{"formula": "Na₂CuMnCl₆", "sg": "P2₁/c", "xc": "r²SCAN+rVV10", "magnetic moment [μB/atom]": 0.00}
{"formula": "CaSc₂O₄", "sg": "Fd-3m", "xc": "DFT-PBE", "computed band gap [eV]": 3.76}
{"formula": "KCu6Sn2", "sg": "P4/mmm", "xc": "DFT (r2SCAN)", "volume [Å³/atom]": 18.2}
{"formula": "WRe2", "sg": "P63/mmc", "case": "no spin", "xc": "DFT (r2SCAN)", "volume [Å³/atom]": 15.6}
{"formula": "KMg4AsP2", "sg": "R-3m", "xc": "hybrid DFT (HSE06)", "computed band gap [eV]": 2.05}
{"formula": "Cd₂Mn₃Te₅", "sg": "R3m", "xc": "r²SCAN+rVV10", "volume [Å³/atom]": 25.7}
{"formula": "RbMn₂Sb₂", "sg": "I4/mmm", "xc": "DFT (r2SCAN)", "magnetic moment [μB/atom]": 0.00}
{"formula": "ZrCo₂Zn", "sg": "Fm-3m", "xc": "DFT (r2SCAN)", "formation energy [eV/atom]": -0.23}
{"formula": "MnBr₃", "sg": "P-1", "xc": "r²SCAN+rVV10", "computed band gap [eV]": 0.79}
{"formula": "AcPd₂As₂", "sg": "I4/mmm", "xc": "DFT (r2SCAN)", "volume [Å³/atom]": 20.5}
{"formula": "PbU₂O₄Cl₄", "sg": "C2/m", "xc": "r²SCAN+rVV10", "shear modulus [GPa]": 26, "Young's modulus [GPa]": 66}
{"formula": "K2B12H12", "sg": "Fm-3", "xc": "DD-r²SCANH", "excess of the least direct gap over the band gap by DD-r2SCANH [eV]": 0.05}